Calculated properties

## tetragonal Pd1 Ta1 in P4/nmm, uniaxially strained by +0.8% along [100]
SevenNet-0 (machine-learned potential) results
strain energy: -0.034 meV/atom
uniaxial stress (tension positive): -0.071 GPa

## orthorhombic Fe1 Ga12 Ru3 in Amm2
hybrid DFT (HSE06) results
mean separation ⟨d⟩ between ruthenium and its 9 closest neighbors: 2.543 Å

## tetragonal Cu1 Fe1 N1 in P4/nmm, under 12 GPa pressure
hybrid DFT (HSE06) results
theoretical Eg: 0.00 eV

## orthorhombic C1 N3 Nb2 V2 in Pmm2
hybrid DFT (HSE06) results
theoretical Eg: 0.00 eV

## tetragonal C2 Cr2 Sr1 in I4/mmm, (001) in-plane biaxial strain of +1%, no out-of-plane cell relaxation
vdW-DF-cx results
magnetic moment: 0.00 μB per atom

## orthorhombic Al1 Mo3 Nb1 Ti1 in Amm2
PET-MAD-S 1.6 (machine-learned potential) results
remark: without LO-TO splitting
ω_max(Γ): 335 cm⁻¹

## rhombohedral Cd1 Mg2 Te5 Zn2 in R3m
DFT-PBEsol results
theoretical Eg: 1.16 eV

## monoclinic Ag5 Sn1 in C2, (100) plane strained biaxially by -2%
DFT (r2SCAN) results
electronic density of states near the Fermi level (within about 0.2 eV): 0.266 states/eV per atom
mean in-plane stress (negative in compression): -2.249 GPa